DFT-r2SCAN gives SnCuAu2 (R3m, no. 160) a unit-cell edge length a of 4.367 Å and a unit cell dimension c of 13.75 Å.
DFT-PBEsol gives In2Zn2Au4Ca3 (P-3m1, no. 164) a unit-cell edge length a of 4.586 Å and a unit cell dimension c of 13.45 Å.
DFT-r2SCAN gives Mo-site Cd in scheelite-type MoSrO4 (substitution level 1/4) a unit-cell edge length a of 5.507 Å, a unit cell dimension c of 12.20 Å, a mean dopant-site bond length (CN = 4) of 2.155 Å and an atomic volume change ΔΩ/Ω0 of 5.132 %.
DFT-r2SCAN predicts that Se-site As in Zn2OSe (I-42d, no. 122) (substitution level 1/8) has a unit-cell edge length a of 5.120 Å, a unit cell dimension c of 10.07 Å, a mean dopant-site bond length (CN = 4) of 2.414 Å and an atomic volume change ΔΩ/Ω0 of 0.091 %.
DFT-r2SCAN predicts that 2H-AlAuO2 has a unit-cell edge length a of 2.899 Å, a unit cell dimension c of 12.23 Å, a volumetric mass density of 9.549 g/cm^3, a mean nearest-neighbor separation of 1.969 Å and a mean nearest-neighbour (NN) distance of gold for a coordination number of 2 of 2.115 Å.
DFT-r2SCAN gives Al-site Ni (11-fold site) in delta-Al3Pd2 (P-3m1, no. 164) (substitution level 1/27) a unit-cell edge length a of 4.202 Å, a unit cell dimension c of 5.174 Å, a mean dopant-site bond length (CN = 11) of 2.746 Å and an atomic volume change ΔΩ/Ω0 of -0.489 %.
DFT-r2SCAN predicts that NbSrNO2 (P4mm, no. 99) has a unit-cell edge length a of 3.934 Å and a unit cell dimension c of 4.538 Å.
DFT-r2SCAN gives Pt3Mg2Si (R-3m, no. 166) a unit-cell edge length a of 5.434 Å and a unit cell dimension c of 11.28 Å.